Computed values

Within PBEsol, CSe2 (#20) (remark: without LO-TO splitting) is found to have a highest optical phonon frequency at Γ of 656 1/cm.

Sr3PBr3 (Pm-3m) was studied in GLLB-SC, where its me* equals 0.47 mₑ.